formula  symmetry  case  method  remark  result
ScCo2Hf  Fm-3m  -  r2SCAN+SOC  -  density of states N(E) averaged over approximately E_F ± 0.2 eV 0.364 states/eV per atom; highest spin magnetic moment among all atomic sites 1.123 μB; largest absolute orbital contribution to an atom's magnetic moment 0.044 μB
RbKAgSb  Ama2  -  PBEsol  doubtful  mean clamped-ion dielectric constant 7.280; n_avg (long-wavelength limit, mean over directions) 2.698
ordered Cd₀.₂Zn₀.₈Se₀.₂Te₀.₈  R3m  +2.4% biaxial strain in the (10-10) plane  r²SCAN  -  cell volume per atom 29.5 Å³/atom
LaIrBiO₆  P312  -  HSE06  -  cell volume per atom 14.5 Å³/atom
ordered Cd₀.₈Mg₀.₂S₀.₈Se₀.₂  R3m  +1.6% biaxial strain in the (11-20) plane  r²SCAN  without LO-TO splitting  top zone-centre optical mode 358 cm^-1
InSn₃  I4/mmm  -  HSE06  -  cell volume per atom 27.1 Å³/atom
Fe8Ga  I4/mmm  -  PBEsol  -  c13 149.4 GPa; c33 292.6 GPa; c44 142.2 GPa; highest spin magnetic moment among all atomic sites 2.176 μB; Poisson's ratio from the Hill-averaged bulk and shear moduli 0.279; longitudinal wave velocity of the polycrystalline aggregate 6.083 km/s
Zr₂CO  R3̄m  -  MS0  -  density of states N(E) averaged over approximately E_F ± 0.2 eV 0.273 states/eV per atom; Fermi velocity averaged over the Fermi surface 6.722 10⁵ m/s
ZrCuSiAs-type LaZnAsO  P4/nmm  -  SevenNet-0 (machine-learned potential)  -  cell volume per atom 19.3 Å³/atom
B2PSb  R3m  +4.5% biaxial strain in the (0001) plane  WC+SOC  -  computed E_gap 0.45 eV
In2SbAs  P-4m2  -  r²SCAN  -  calculated density 5.565 g/cm³; average nearest-neighbour interatomic distance 2.715 Å; a-axis lattice constant 4.483 Å; unit cell dimension c 6.331 Å; average distance from the As site to its 4 nearest neighbors 2.684 Å
ordered CsCuClI₀.₅Br₀.₅  Amm2  +3% uniaxial strain along [001]  DD-RSH-CAM  -  computed min. direct gap 5.190 eV
In₄Ga₂AsP₃Sb₂  P1  -  PBEsol  -  cell volume per atom 26.7 Å³/atom
Zr₂Pt₃Al  R3̄m  -  MACE-MPA-0 (machine-learned potential)  -  formation energy per atom -0.99 eV atom⁻¹
ordered Cu₂Sn₀.₅Si₀.₅S₃  Cm  -3.6% biaxial strain in the (001) plane, other dimensions held  r²SCAN  -  strain-induced change in total energy 29.76 meV per atom; average in-plane stress (tensile positive) -7.653 GPa
SrBi₂SnO₆  R3  at 4 GPa  evGW@r2SCAN  -  computed min. direct gap 4.393 eV